Calculated properties

DFT-HSE06 run on Sn4GeTe5 [I4/mmm], +3% uniaxial strain along [001], other dimensions held finished: calculated electronic band gap = 0.34 eV
HSE12+SOC run on Li2ThBi2 [P-3m1], at 2 GPa (remark: doubtful: the gap is so narrow that the bands may be crossed or inverted) finished: calculated electronic band gap = 0.10 eV
DFT-PBEsol run on Pb6SSeTe4 [Cm] finished: calculated electronic band gap = 0.38 eV
AM05 run on BaRh3Pb2 [P6/mmm] finished: calculated electronic band gap = 0.00 eV
DD-RSH-CAM run on Cs2TeCl4Br2 [I4/mmm] finished: calculated electronic band gap = 4.27 eV
GW (G0W0@r2SCAN) run on MgHg3S4 [R3m], on the lattice of MgCd3S4 finished: calculated electronic band gap = 0.80 eV
MS-PBEl run on TaSiGe [P3_112] finished: calculated electronic band gap = 0.00 eV [experiment: TaSiGe (phase not stated): band gap = 0 eV (metallic, no gap)]
DD-r2SCANH run on Be2Si2NAs3 [C2] finished: calculated electronic band gap = 1.49 eV
DFT-HSE06 run on Cu8SnGe [P422], +1% uniaxial strain along [110], other dimensions held finished: calculated electronic band gap = 0.00 eV
r2SCAN+rVV10 run on Zr3TiSe8 [Cmmm] (remark: doubtful: the gap is so narrow that the bands may be crossed or inverted) finished: calculated electronic band gap = 0.13 eV
DFT-HSE06 run on manganese(II) selenide [P-3m1], -2% biaxial strain in the (0001) plane finished: calculated electronic band gap = 2.62 eV [experiment: unstrained MnSe (NaCl type, Fm-3m): band gap = 2.5 eV]
sX-LDA run on H6SeSBr2 [R3m], +1% biaxial strain in the (0001) plane finished: calculated electronic band gap = 4.95 eV
DFT-HSE06 run on K3AlP2 [C2/c] finished: calculated electronic band gap = 1.79 eV
GW (G0W0@r2SCAN) run on Cd4PbS5 [R3m] finished: calculated electronic band gap = 2.25 eV
DFT-HSE06 run on CrRu3 [Pm-3m], +2.4% uniaxial strain along [001] finished: calculated electronic band gap = 0.00 eV
TASK run on Cr5B3 [I4/mcm], +3.38% shear strain between [001] and [100] finished: calculated electronic band gap = 0.00 eV [experiment: unstrained Cr5B3 (I4/mcm): band gap = 0 eV (metallic, no gap)]
DFT-PBEsol run on MoIr2Co [Cmcm], +0.75% biaxial strain in the (001) plane finished: calculated electronic band gap = 0.00 eV
DFT-HSE06 run on MgY3Sn2 [P4/mmm] finished: calculated electronic band gap = 0.00 eV
mTASK run on Zn2Si2P3Sb [C2], on the lattice of Zn2Si2As3Sb finished: calculated electronic band gap = 2.00 eV
HISS run on GeZr2C2Sn [I-4m2] finished: calculated electronic band gap = 0.00 eV
DFT-HSE06 run on SrCuInS3 [Cmcm], -1.5% uniaxial strain along [001] finished: calculated electronic band gap = 1.60 eV
LAK run on MoPtTe4 [P-6m2] finished: calculated electronic band gap = 0.00 eV
HSE06+D3(BJ) run on Ti2Pt3S3Se7 [P3m1], +5.4% shear strain between [11-20] and [1-100] finished: calculated electronic band gap = 0.00 eV
PBE0 run on TiPt2S5Se [Cm], +1.5% uniaxial strain along [100] finished: calculated electronic band gap = 2.06 eV